Calculated properties

crystal, case, functional, remark, result
SiO2 on Si(110), "Si dangling bond (backed by three Si, a centre of the Pb family) near the interface, 0.7 Å into the Si from interface 2, total charge 0, reaction: Si• + H2 → Si-H + H", HSE06 + transition-state theory with a kT/h prefactor, "one path at one site in one model; the bonds that change differ from those named; the released atom ends up bonded, not free; this method missed its lab check", "common logarithm of the forward rate coefficient in s⁻¹, with zero-point correction, at 125 °C 2.6; common logarithm of the forward rate coefficient in s⁻¹, with zero-point correction, at 400 °C 7.0; log10 of the reverse-reaction rate per second with zero-point vibrational energy correction, 125 °C 7.0; log10 of the reverse-reaction rate per second with zero-point vibrational energy correction, 400 °C 9.7"
a Si dangling bond (backed by two Si and one Ge) near the interface of HfO2/SiO2 on Si0.75Ge0.25(001) strained to Si, "0.4 Å into the Si0.75Ge0.25 from interface 1, the upper (001) face of Si0.75Ge0.25 against SiO2, total charge 0, reaction: Si-H → H in one of that atom's back bonds", r2SCAN + transition-state theory with a kT/h prefactor, one path at one site in one model; the same calculation in HSE06 missed its lab check, "common logarithm of the forward rate coefficient in s⁻¹, with zero-point correction, at 125 °C -6.8; common logarithm of the forward rate coefficient in s⁻¹, with zero-point correction, at 400 °C 1.5; log10 of the reverse-reaction rate per second with zero-point vibrational energy correction, 125 °C 9.8; log10 of the reverse-reaction rate per second with zero-point vibrational energy correction, 400 °C 11.3"
vacant O site near the interface of (001)-oriented monoclinic HfO2 on amorphous SiO2, "2.2 Å into the amorphous SiO2 from interface 1, total charge 0, reaction: among the atoms of Si-Si + HF, a step that breaks Hf-F, O-Si, Si-F, Si-O and Si-H and forms Si-H and Si-F", r2SCAN + transition-state theory with a kT/h prefactor, one path at one site in one model; a more direct path may be much lower; not checked against measurements, "common logarithm of the forward rate coefficient in s⁻¹, with zero-point correction, at 125 °C -14.9; common logarithm of the forward rate coefficient in s⁻¹, with zero-point correction, at 400 °C -3.3; log10 of the reverse-reaction rate per second with zero-point vibrational energy correction, 125 °C 7.9; log10 of the reverse-reaction rate per second with zero-point vibrational energy correction, 400 °C 10.2"
regular Hf-O bond near the interface of HfO2/nitrided SiO2 on Si(001), "1.1 Å into the amorphous SiO2 from interface 2, the first interface of SiO2 with HfO2, total charge 0, reaction: Hf-O + H2 → Hf-H + H-O", r2SCAN+rVV10 + transition-state theory with a kT/h prefactor, one path at one site in one model; the bonds that change differ from those named; an end point may not be fully relaxed; not checked against measurements, "common logarithm of the forward rate coefficient in s⁻¹, with zero-point correction, at 125 °C -21.4; common logarithm of the forward rate coefficient in s⁻¹, with zero-point correction, at 400 °C -7.2; log10 of the reverse-reaction rate per second with zero-point vibrational energy correction, 125 °C 3.9; log10 of the reverse-reaction rate per second with zero-point vibrational energy correction, 400 °C 7.8"
"threefold-coordinated Si with two C and one N neighbours and an unpaired dangling bond, near the nitrided SiO2/4H-SiC(11-20) interface", "0.6 Å into the 4H-SiC from interface 1, total charge 0, reaction: Si-H + H′2 → Si-H′ + HH′", RPBE + transition-state theory with a kT/h prefactor, one path at one site in one model; an end point may not be fully relaxed; the same calculation in HSE06 missed its lab check, "common logarithm of the forward rate coefficient in s⁻¹, with zero-point correction, at 125 °C -11.1; common logarithm of the forward rate coefficient in s⁻¹, with zero-point correction, at 400 °C -1.1; log10 of the reverse-reaction rate per second with zero-point vibrational energy correction, 125 °C -7.1; log10 of the reverse-reaction rate per second with zero-point vibrational energy correction, 400 °C 1.3"
a regular In-O bond near the interface of amorphous SiO2 on amorphous InGaZnO4 (model 2), "0.4 Å into the amorphous SiO2 from interface 1, total charge 0, reaction: among the atoms of In-O + H2, a step that breaks H-H and forms In-H and O-H", HISS + transition-state theory with a kT/h prefactor, one path at one site in one model; a more direct path may be much lower; not checked against measurements, "common logarithm of the forward rate coefficient in s⁻¹, with zero-point correction, at 125 °C -8.3; common logarithm of the forward rate coefficient in s⁻¹, with zero-point correction, at 400 °C 0.6; log10 of the reverse-reaction rate per second with zero-point vibrational energy correction, 125 °C 9.8; log10 of the reverse-reaction rate per second with zero-point vibrational energy correction, 400 °C 11.3"
Si2N2O on Si(001), "Si dangling bond (backed by three Si, a centre of the Pb family) near the interface, 0.8 Å into the Si from interface 1, total charge -1, reaction: Si-H + H in a bond of the channel → bare Si + H2", HISS + transition-state theory with a kT/h prefactor, one path at one site in one model; the bonds that change differ from those named; the same calculation in HSE06 missed its lab check, "common logarithm of the forward rate coefficient in s⁻¹, with zero-point correction, at 125 °C -1.6; common logarithm of the forward rate coefficient in s⁻¹, with zero-point correction, at 400 °C 4.5; log10 of the reverse-reaction rate per second with zero-point vibrational energy correction, 125 °C 8.8; log10 of the reverse-reaction rate per second with zero-point vibrational energy correction, 400 °C 10.7"
near-interface Si dangling bond with three N back-bonds at Si3N4 on both polar faces of GaN, "1.0 Å into the amorphous Si3N4 from interface 2, the N face, (000-1), of GaN against Si3N4, total charge 0, reaction: Si-H + HF → Si-F + H2", r2SCAN+rVV10 + transition-state theory with a kT/h prefactor, one path at one site in one model; not checked against measurements, "common logarithm of the forward rate coefficient in s⁻¹, with zero-point correction, at 125 °C -10.8; common logarithm of the forward rate coefficient in s⁻¹, with zero-point correction, at 400 °C -0.9; log10 of the reverse-reaction rate per second with zero-point vibrational energy correction, 125 °C -9.1; log10 of the reverse-reaction rate per second with zero-point vibrational energy correction, 400 °C 0.1"
near-interface oxygen vacancy in a-Al2O3/a-In3GaZn2O8, "1.7 Å into the amorphous In3GaZn2O8 from interface 2, total charge 0, reaction: the O vacancy + H2 → 2 H on its cations", RPBE + transition-state theory with a kT/h prefactor, one path at one site in one model; an end point may not be fully relaxed; not checked against measurements, "common logarithm of the forward rate coefficient in s⁻¹, with zero-point correction, at 125 °C -3.4; common logarithm of the forward rate coefficient in s⁻¹, with zero-point correction, at 400 °C 3.5; log10 of the reverse-reaction rate per second with zero-point vibrational energy correction, 125 °C 1.2; log10 of the reverse-reaction rate per second with zero-point vibrational energy correction, 400 °C 6.2"
an N vacancy near the interface of Al2O3 on GaN(0001), "6.2 Å into the GaN from interface 2, the N face, (000-1), of GaN against Al2O3, total charge +2, reaction: H in the N vacancy → the vacancy + H on a nearby anion", HSE06 + transition-state theory with a kT/h prefactor, one path at one site in one model; not checked against measurements, "common logarithm of the forward rate coefficient in s⁻¹, with zero-point correction, at 125 °C -16.3; common logarithm of the forward rate coefficient in s⁻¹, with zero-point correction, at 400 °C -4.1"
a regular In-O bond near the interface of amorphous HfO2 on amorphous In3GaZn2O8, "2.3 Å into the amorphous In3GaZn2O8 from interface 1, total charge 0, reaction: In-O + H2 → In-H + H-O", r2SCAN + transition-state theory with a kT/h prefactor, one path at one site in one model; the bonds that change differ from those named; not checked against measurements, "common logarithm of the forward rate coefficient in s⁻¹, with zero-point correction, at 125 °C -0.4; common logarithm of the forward rate coefficient in s⁻¹, with zero-point correction, at 400 °C 5.3; log10 of the reverse-reaction rate per second with zero-point vibrational energy correction, 125 °C 9.4; log10 of the reverse-reaction rate per second with zero-point vibrational energy correction, 400 °C 11.1"
a Si dangling bond (backed by three N) near the interface of Si3N4 on the polar faces of Al0.25Ga0.75N, "1.0 Å into the amorphous Si3N4 from interface 2, the N face, (000-1), of Al0.25Ga0.75N against Si3N4, total charge 0, reaction: among the atoms of Si• + HCl, a step that breaks N-Si and Si-H and forms N-H and Si-Cl", HISS + transition-state theory with a kT/h prefactor, one path at one site in one model; a more direct path may be much lower; the dangling bond's spin starts on another atom; not checked against measurements, "common logarithm of the forward rate coefficient in s⁻¹, with zero-point correction, at 125 °C -0.3; common logarithm of the forward rate coefficient in s⁻¹, with zero-point correction, at 400 °C 5.3"
normal Ga-O bond near the interface of a-HfO2 on a-InGaZnO4, "1.4 Å into the amorphous InGaZnO4 from interface 2, total charge 0, reaction: among the atoms of Ga-O + H2, a step that breaks Ga-O and H-H and forms Ga-O, In-H, Zn-O and O-H", HSE06 + transition-state theory with a kT/h prefactor, one path at one site in one model; a more direct path may be much lower; not checked against measurements, "common logarithm of the forward rate coefficient in s⁻¹, with zero-point correction, at 125 °C 2.0; common logarithm of the forward rate coefficient in s⁻¹, with zero-point correction, at 400 °C 6.7; log10 of the reverse-reaction rate per second with zero-point vibrational energy correction, 125 °C 0.4; log10 of the reverse-reaction rate per second with zero-point vibrational energy correction, 400 °C 5.8"
a Si dangling bond (backed by three O) near the interface of SiO2 on Si0.75Ge0.25(001) strained to Si, "3.6 Å into the amorphous SiO2 from interface 2, total charge 0, reaction: Si• + H2 → Si-H + H", HSE06 + transition-state theory with a kT/h prefactor, one path at one site in one model; this method missed its lab check, "common logarithm of the forward rate coefficient in s⁻¹, with zero-point correction, at 125 °C 8.3; common logarithm of the forward rate coefficient in s⁻¹, with zero-point correction, at 400 °C 10.4"
O vacancy near the interface of a-Al2O3 on In2O3(001) in the bixbyite (Ia-3) structure, "2.4 Å into the bixbyite In2O3 from interface 1, total charge 0, reaction: the O vacancy + H2 → 2 H on its cations", HSE06 + transition-state theory with a kT/h prefactor, one path at one site in one model; not checked against measurements, "common logarithm of the forward rate coefficient in s⁻¹, with zero-point correction, at 125 °C 9.6; common logarithm of the forward rate coefficient in s⁻¹, with zero-point correction, at 400 °C 11.2"
near-interface oxygen vacancy in a-HfO2/a-InGaZn4O7, "1.8 Å into the amorphous InGaZn4O7 from interface 1, total charge +2, reaction: H in the O vacancy + H on a nearby anion → the vacancy + H2", r2SCAN + transition-state theory with a kT/h prefactor, one path at one site in one model; the reactants have a lower arrangement; not checked against measurements, "common logarithm of the forward rate coefficient in s⁻¹, with zero-point correction, at 125 °C 2.1; common logarithm of the forward rate coefficient in s⁻¹, with zero-point correction, at 400 °C 6.7"
near-interface oxygen vacancy in a-Al2O3/a-InGaZnO4, "1.2 Å into the amorphous Al2O3 from interface 1, total charge +1, reaction: H in the O vacancy → the vacancy + H on a nearby anion", HSE06 + transition-state theory with a kT/h prefactor, one path at one site in one model; the reactants have a lower arrangement; not checked against measurements, "common logarithm of the forward rate coefficient in s⁻¹, with zero-point correction, at 125 °C -9.6; common logarithm of the forward rate coefficient in s⁻¹, with zero-point correction, at 400 °C -0.2"
an O vacancy near the interface of amorphous HfO2 on amorphous InGa3Zn2O8, "2.5 Å into the amorphous InGa3Zn2O8 from interface 1, total charge 0, reaction: the O vacancy + H2 → 2 H on its cations", r2SCAN + transition-state theory with a kT/h prefactor, one path at one site in one model; not checked against measurements, "common logarithm of the forward rate coefficient in s⁻¹, with zero-point correction, at 125 °C -4.7; common logarithm of the forward rate coefficient in s⁻¹, with zero-point correction, at 400 °C 2.7; log10 of the reverse-reaction rate per second with zero-point vibrational energy correction, 125 °C -4.2; log10 of the reverse-reaction rate per second with zero-point vibrational energy correction, 400 °C 3.0"
"As dangling bond (back-bonds to one As, one Ga and one In) near Al2O3 on In0.5Ga0.5As(001) with an As-terminated surface", "1.3 Å into the In0.5Ga0.5As from interface 1, the upper As-terminated (001) face of In0.5Ga0.5As against Al2O3, total charge 0, reaction: As-H → bare As + H in a nearby bond", HSE06 + transition-state theory with a kT/h prefactor, one path at one site in one model; the bonds that change differ from those named; a higher saddle may be missing; not checked against measurements, "common logarithm of the forward rate coefficient in s⁻¹, with zero-point correction, at 125 °C -2.2; common logarithm of the forward rate coefficient in s⁻¹, with zero-point correction, at 400 °C 4.2; log10 of the reverse-reaction rate per second with zero-point vibrational energy correction, 125 °C 3.5; log10 of the reverse-reaction rate per second with zero-point vibrational energy correction, 400 °C 7.6"
dangling bond of Ge3≡Ge• type near the Ge(001)/SiO2 interface, "0.7 Å into the Ge from interface 1, total charge 0, reaction: Ge• + HF → Ge-F + H", r2SCAN+rVV10 + transition-state theory with a kT/h prefactor, "one path at one site in one model; the released atom ends up bonded, not free; an end point may not be fully relaxed; not checked against measurements", "common logarithm of the forward rate coefficient in s⁻¹, with zero-point correction, at 125 °C -6.9; common logarithm of the forward rate coefficient in s⁻¹, with zero-point correction, at 400 °C 1.4; log10 of the reverse-reaction rate per second with zero-point vibrational energy correction, 125 °C -0.8; log10 of the reverse-reaction rate per second with zero-point vibrational energy correction, 400 °C 5.1"